Computed values

Q: What does DFT (r2SCAN) give for tetragonal P42/nmc Hf0.5Zr0.5O2 with Fe substituting 12.5% of the cation sites and charge-compensating vacancies on 3.12% of the O sites (stress-free, one quasi-random Hf14Zr14Fe4O62 cell) (remark: the same calculation in r2SCAN+rVV10 missed its lab check; the tetragonal cell is distorted, and is tetragonal only on average)?
A: The mean strain-clamped static permittivity, electronic plus ionic is 27.5, the smallest principal component of the clamped static dielectric tensor is 23.4, the intermediate principal value of the clamped static dielectric tensor is 29.4 and the largest eigenvalue of the static dielectric tensor at fixed strain is 29.8.

Q: What does detailed balance with unit sticking on rev-vdW-DF2 give for adsorbed AlH3(N(CH3)3) on Ru(0001) (remark: this method missed its lab check on binding energies)?
A: The log10(k_des/s⁻¹) at 200 °C is -26.0, the log10(k_des/s⁻¹) at 300 °C is -18.5 and the log10(k_des/s⁻¹) at 400 °C is -13.2.

Q: What does PBE0-D3(BJ)//ωB97X-D3(BJ) give for the gas-phase dissociative ionization e⁻ + CrCp → Cr + Cp⁺ + 2 e⁻ (remark: not checked against measurements)?
A: The 0 K thermochemical threshold energy is 10.51 eV.

Q: What does RPBE-D3//r²SCAN+rVV10 give for SiMe3Cl adsorbed on bare α-Al2O3(0001) (coverage 0.73 per nm², intact) (remark: not checked against measurements; at best metastable, as a reacted form is lower in r2SCAN+rVV10)?
A: The energy of adsorption, negative when adsorption is favorable is -1.07 eV.

Q: What does DFT (r2SCAN) give for K replacing In (K(In)) in IGZO (space group R3m, No. 160)?
A: The N_unpaired (q = -1) is 1 and the N_unpaired (q = -2) is 0.0.

Q: What does B2GP-PLYP-D3(BJ)//ωB97X-D3(BJ) give for the dissociative attachment of a free electron to CFClBrI (gas phase, products CFClBr⁻ and I) (remark: not checked against measurements)?
A: The 0 K thermochemical threshold energy is -0.29 eV.

Q: What does DFT (r2SCAN) give for a pair made of Si replacing Hf and Si replacing Hf (Si(Hf)–Si(Hf)) in monoclinic hafnium dioxide (charge 0, C1 symmetry, local vibrational mode: the highest of 2, mainly a stretch of O-Si)?
A: The modal KE fraction (O neighbour, 1.65 Å from defect Si) is 0.74, the mode kinetic energy fraction on the defect Si with the shorter nearest-neighbor Si–O distance is 0.16 and the modal KE fraction (O neighbour, 1.71 Å from defect Si) is 0.04.

Q: What does transition-state theory on optB88-vdW//r²SCAN+rVV10 give for tricarbonyl(2,3-dimethylbutadiene)ruthenium adsorbed on a full inhibitor layer of ethanol (bound by EtOH → C2H5O* + ½ H2; 6.7 per nm²), less one molecule per cell, on clean TiN(100) surface (1.78 nm² cell) (remark: not checked against measurements; its electronic state is in doubt; with estimated vibrations)?
A: The log10 of the molecular desorption rate constant in s⁻¹ at 150 °C is 10.5, the log10 of the molecular desorption rate constant in s⁻¹ at 250 °C is 12.0 and the log10 of the molecular desorption rate constant in s⁻¹ at 350 °C is 13.1.